{"formula": "reaction Ru(acac)2* + O* → Ru(acac)* + CH3C(O)2CHC(CH3)O* on Ru(10-15)", "case": "acac: acetylacetonate", "xc": "rev-vdW-DF2", "remark": "a much lower path may exist", "r(Ru···O) of the scissile bond in the transition structure [angstrom]": 2.99, "transition-state C–O distance for the bond being formed [angstrom]": 1.80, "modulus of the imaginary harmonic frequency of the transition structure on a rigid slab [cm^-1]": 319, "net charge on the adsorbate at the saddle point (Bader partitioning) [e]": -1.90, "change in forward activation energy on including zero-point energy [eV]": -0.13}